Computed values

* the reaction AlH(CH3)2Cl* → AlH(CH3)2* + Cl* on Al/Co-terminated CoAl(110): harmonic transition-state theory on RPBE//rev-vdW-DF2 (remark: no saddle, as the path falls straight to the products; further bonds break past the saddle) log10 of the forward rate constant in s⁻¹ (200 °C) 12.5, log10 of the forward rate constant in s⁻¹ (300 °C) 12.4, log10 of the forward rate constant in s⁻¹ (400 °C) 12.4, log10 of the backward rate constant in s⁻¹ (300 °C, per site at unit coverages) 8.0
* decomposition of C2H4* into CH2CH* and H* over Si/Ti-terminated TiSi2(131) in the C54 phase (lattice constants ordered a < b < c): harmonic transition-state theory on optB88-vdW//rev-vdW-DF2 (remark: the same calculation in rev-vdW-DF2 missed its lab check on barriers; the barrier may be too low, as DFT didn't follow the whole path) log10 of the forward rate constant in s⁻¹ (200 °C) 5.5, log10 of the forward rate constant in s⁻¹ (300 °C) 6.9, log10 of the forward rate constant in s⁻¹ (400 °C) 7.9, log10 of the backward rate constant in s⁻¹ (300 °C, per site at unit coverages) 5.3, log10 of the reaction probability per collision from the gas (300 °C) -0.1
* NHNH* → NHN* + H* on Ni(111): harmonic transition-state theory on r2SCAN+rVV10//rev-vdW-DF2 (remark: the same calculation in rev-vdW-DF2 missed its lab check on barriers) log10 of the forward rate constant in s⁻¹ (200 °C) 3.1, log10 of the forward rate constant in s⁻¹ (300 °C) 4.9, log10 of the forward rate constant in s⁻¹ (400 °C) 6.2, log10 of the backward rate constant in s⁻¹ (300 °C, per site at unit coverages) 4.0, log10 of the reaction probability per collision from the gas (300 °C) 0.0
* reaction Si(CH3)2(N(C(CH3)(NCH(CH3)2))(CH(CH3)2))* → iPr-amd* + Si(CH3)2* on Cu(111), iPr-amd: N,N'-diisopropylacetamidinate: harmonic transition-state theory on r2SCAN+rVV10//rev-vdW-DF2 (remark: the same calculation in rev-vdW-DF2 missed its lab check on barriers) log10 of the forward rate constant in s⁻¹ (200 °C) 6.6, log10 of the forward rate constant in s⁻¹ (300 °C) 7.7, log10 of the forward rate constant in s⁻¹ (400 °C) 8.5, log10 of the backward rate constant in s⁻¹ (300 °C, per site at unit coverages) 7.4
* the reaction Si2H6* → SiH3SiH2* + H* on Co/Si-terminated CoSi(100): harmonic transition-state theory on RPBE//rev-vdW-DF2 (remark: the barrier may be too low, as DFT didn't follow the whole path; it probably has a faster way to split) log10 of the forward rate constant in s⁻¹ (200 °C) 10.9, log10 of the forward rate constant in s⁻¹ (300 °C) 11.3, log10 of the forward rate constant in s⁻¹ (400 °C) 11.5, log10 of the backward rate constant in s⁻¹ (300 °C, per site at unit coverages) 8.1, log10 of the reaction probability per collision from the gas (300 °C) 0.0
* elementary step Al(CH3)Cl* + * → AlCl* + CH3* on Co(0001): harmonic transition-state theory on r2SCAN+rVV10//rev-vdW-DF2 (remark: the same calculation in rev-vdW-DF2 missed its lab check on barriers; no saddle, as the path falls straight to the products) log10 of the forward rate constant in s⁻¹ (200 °C) 9.0, log10 of the forward rate constant in s⁻¹ (300 °C) 9.4, log10 of the forward rate constant in s⁻¹ (400 °C) 9.7, log10 of the backward rate constant in s⁻¹ (300 °C, per site at unit coverages) 7.8
* splitting of chemisorbed CNH2 into adsorbed CNH and a hydrogen adatom on Si-terminated MoSi2(112) with the tetragonal structure: harmonic transition-state theory on r2SCAN+rVV10//rev-vdW-DF2 (remark: the same calculation in rev-vdW-DF2 missed its lab check on barriers) log10 of the forward rate constant in s⁻¹ (200 °C) 0.6, log10 of the forward rate constant in s⁻¹ (300 °C) 2.8, log10 of the forward rate constant in s⁻¹ (400 °C) 4.3, log10 of the backward rate constant in s⁻¹ (300 °C, per site at unit coverages) 0.8
* elementary step cyclo[C(CH2CH3)CH2CH2CH2CH2]* ⟶ cyclo[C(CH2CH3)CH2CH2CH2CH]* + H* on the Ru/Si-terminated (110) facet of RuSi in the CsCl structure: harmonic transition-state theory on RPBE//rev-vdW-DF2 log10 of the forward rate constant in s⁻¹ (200 °C) 13.0, log10 of the forward rate constant in s⁻¹ (300 °C) 13.1, log10 of the forward rate constant in s⁻¹ (400 °C) 13.1, log10 of the backward rate constant in s⁻¹ (300 °C, per site at unit coverages) 12.2
* Langmuir–Hinshelwood step Al(CH3)2* + RhF6* → Al(CH3)2F* + RhF5* on Rh(111): harmonic transition-state theory on RPBE//rev-vdW-DF2 (remark: the saddle is only one stage's, and another may be higher; a lower minimum lies just before the saddle; DFT didn't follow the whole path) log10 of the forward rate constant in s⁻¹ (200 °C, per site at unit coverages) 7.7, log10 of the forward rate constant in s⁻¹ (300 °C, per site at unit coverages) 8.5, log10 of the forward rate constant in s⁻¹ (400 °C, per site at unit coverages) 9.1
* reaction Ru(C6H6)(chd)* → Ru(cyclo[CCHCHCHCHCH])(chd)* + H* on Ru(0001) precovered with 7.5 O per nm², 1.59 nm² cell, chd: 1,3-cyclohexadiene: harmonic transition-state theory on r2SCAN+rVV10//rev-vdW-DF2 (remark: the same calculation in rev-vdW-DF2 missed its lab check on clean surfaces' barriers; the barrier may be too high, as the path starts above the reactants' lowest state; may be too fast, as any rise to the separated fragments isn't counted) log10 of the forward rate constant in s⁻¹ (200 °C) 3.7, log10 of the forward rate constant in s⁻¹ (300 °C) 5.4, log10 of the forward rate constant in s⁻¹ (400 °C) 6.6
* the reaction Ta(HCl)NCl3* → TaNCl3* + HCl* on N-terminated ε-TaN(10-11): harmonic transition-state theory on optB88-vdW//rev-vdW-DF2 (remark: the same calculation in rev-vdW-DF2 missed its lab check on barriers; the barrier may be far too high, as the path may not begin at the reactant's lowest pose; no saddle, as the path falls straight to the products; a reactant or product has no intact minimum; further bonds break past the saddle) log10 of the forward rate constant in s⁻¹ (200 °C) 6.7, log10 of the forward rate constant in s⁻¹ (300 °C) 7.8, log10 of the forward rate constant in s⁻¹ (400 °C) 8.6
* step NiCl2* + Si* → NiCl* + SiCl* on the Ni-terminated δ-Ni2Si(100) surface (axis setting b < a < c): harmonic transition-state theory on rev-vdW-DF2 (remark: this method missed its lab check on barriers; the surface itself rearranges; the saddle is only one stage's, and another may be higher; DFT didn't follow the whole path) log10 of the forward rate constant in s⁻¹ (200 °C, per site at unit coverages) 10.1, log10 of the forward rate constant in s⁻¹ (300 °C, per site at unit coverages) 10.5, log10 of the forward rate constant in s⁻¹ (400 °C, per site at unit coverages) 10.8
* surface reaction Al(CH3)_ad → Al_ad + CH3_ad on Mo(110): harmonic transition-state theory on RPBE//rev-vdW-DF2 (remark: the saddle is mainly another motion than the bond's breaking) log10 of the forward rate constant in s⁻¹ (200 °C) 0.9, log10 of the forward rate constant in s⁻¹ (300 °C) 2.7, log10 of the forward rate constant in s⁻¹ (400 °C) 4.0, log10 of the backward rate constant in s⁻¹ (300 °C, per site at unit coverages) 7.0
* surface step H2O* + Br* → HBr* + OH* on the (110) face of tungsten: harmonic transition-state theory on rev-vdW-DF2 (remark: this method missed its lab check on barriers) log10 of the forward rate constant in s⁻¹ (200 °C, per site at unit coverages) 0.4, log10 of the forward rate constant in s⁻¹ (300 °C, per site at unit coverages) 2.5, log10 of the forward rate constant in s⁻¹ (400 °C, per site at unit coverages) 4.0, log10 of the backward rate constant in s⁻¹ (300 °C, per site at unit coverages) 11.9
* the reaction Ti(CH3CH(CH3)O)(NH2)* → Ti(CH3CH(CH3)O)* + NH2* on N/Ti-terminated TiN(100): harmonic transition-state theory on RPBE//rev-vdW-DF2 log10 of the forward rate constant in s⁻¹ (200 °C) -9.7, log10 of the forward rate constant in s⁻¹ (300 °C) -5.8, log10 of the forward rate constant in s⁻¹ (400 °C) -3.0, log10 of the backward rate constant in s⁻¹ (300 °C, per site at unit coverages) 9.4
* splitting of chemisorbed SiClN(CH3)2 into adsorbed SiN(CH3)2 and a chlorine adatom on Si-terminated WSi2(112) with the tetragonal structure: harmonic transition-state theory on optB88-vdW//rev-vdW-DF2 (remark: the same calculation in rev-vdW-DF2 missed its lab check on barriers) log10 of the forward rate constant in s⁻¹ (200 °C) 8.1, log10 of the forward rate constant in s⁻¹ (300 °C) 8.9, log10 of the forward rate constant in s⁻¹ (400 °C) 9.5, log10 of the backward rate constant in s⁻¹ (300 °C, per site at unit coverages) 6.8
* the reaction Ni(tmeda)Cl2* + SiCl3* → Ni(tmeda)Cl* + SiCl4* on Si-terminated NiSi2(111), tmeda: tetramethylethylenediamine: harmonic transition-state theory on rev-vdW-DF2 (remark: this method missed its lab check on barriers; close to its periodic image, so may depend on the cell's size; the path may rise further; only an estimate, as no saddle converged) log10 of the forward rate constant in s⁻¹ (200 °C, per site at unit coverages) 6.7, log10 of the forward rate constant in s⁻¹ (300 °C, per site at unit coverages) 7.6, log10 of the forward rate constant in s⁻¹ (400 °C, per site at unit coverages) 8.3, log10 of the backward rate constant in s⁻¹ (300 °C, per site at unit coverages) 1.7
* surface step Ir(CH2CHCH2)(CO)3* + H* → Ir(CO)3* + CH3CHCH2* on the (211) face of iridium: harmonic transition-state theory on rev-vdW-DF2 (remark: this method missed its lab check on barriers; a lower minimum lies just before the saddle; only an estimate, as no saddle converged) log10 of the forward rate constant in s⁻¹ (200 °C, per site at unit coverages) 7.9, log10 of the forward rate constant in s⁻¹ (300 °C, per site at unit coverages) 9.1, log10 of the forward rate constant in s⁻¹ (400 °C, per site at unit coverages) 9.9
* CHCHCHCHCHC* → CHCHCHC* + C2H2* reaction on aluminum-terminated γ-TiAl(110): harmonic transition-state theory on rev-vdW-DF2 (remark: this method missed its lab check on barriers) log10 of the forward rate constant in s⁻¹ (200 °C) 3.7, log10 of the forward rate constant in s⁻¹ (300 °C) 5.5, log10 of the forward rate constant in s⁻¹ (400 °C) 6.7, log10 of the backward rate constant in s⁻¹ (300 °C, per site at unit coverages) -1.2
* bond-breaking step that turns adsorbed SiClI3 into adsorbed SiI3 plus chlorine adatom on Ni/Si-terminated NiSi(111): harmonic transition-state theory on rev-vdW-DF2 (remark: this method missed its lab check on barriers; the path may rise further; a lower path, on which other bonds change too, may exist; only an estimate, as no saddle converged) log10 of the forward rate constant in s⁻¹ (200 °C) 8.8, log10 of the forward rate constant in s⁻¹ (300 °C) 9.5, log10 of the forward rate constant in s⁻¹ (400 °C) 9.9, log10 of the backward rate constant in s⁻¹ (300 °C, per site at unit coverages) -6.4, log10 of the reaction probability per collision from the gas (300 °C) -1.7
* the reaction AlBr2Cl* → AlBrCl* + Br* on Al-terminated Al3Ti(110): harmonic transition-state theory on rev-vdW-DF2 (remark: this method missed its lab check on barriers) log10 of the forward rate constant in s⁻¹ (200 °C) 11.2, log10 of the forward rate constant in s⁻¹ (300 °C) 11.5, log10 of the forward rate constant in s⁻¹ (400 °C) 11.6, log10 of the backward rate constant in s⁻¹ (300 °C, per site at unit coverages) 11.9, log10 of the reaction probability per collision from the gas (300 °C) 0.0
* reaction H2* → 2 H* on Sc/Si-terminated ScSi(010) (axes c < a < b): harmonic transition-state theory on RPBE//rev-vdW-DF2 (remark: the program warned about an electronic state) log10 of the forward rate constant in s⁻¹ (200 °C) 6.7, log10 of the forward rate constant in s⁻¹ (300 °C) 7.7, log10 of the forward rate constant in s⁻¹ (400 °C) 8.3, log10 of the backward rate constant in s⁻¹ (300 °C, per site at unit coverages) 3.7, log10 of the reaction probability per collision from the gas (300 °C) -5.9
* AlClI(ads) → AlCl(ads) + I(ads) on Al-terminated Al3Ta(110): harmonic transition-state theory on rev-vdW-DF2 (remark: this method missed its lab check on barriers) log10 of the forward rate constant in s⁻¹ (200 °C) 6.5, log10 of the forward rate constant in s⁻¹ (300 °C) 7.6, log10 of the forward rate constant in s⁻¹ (400 °C) 8.3, log10 of the backward rate constant in s⁻¹ (300 °C, per site at unit coverages) 11.1
* the reaction CH3C(O)CHC(CH2)O* → CH3CCHC(CH2)O* + O* on Al-terminated θ-CuAl2(001): harmonic transition-state theory on RPBE//rev-vdW-DF2 log10 of the forward rate constant in s⁻¹ (200 °C) 11.2, log10 of the forward rate constant in s⁻¹ (300 °C) 11.5, log10 of the forward rate constant in s⁻¹ (400 °C) 11.8, log10 of the backward rate constant in s⁻¹ (300 °C, per site at unit coverages) 0.9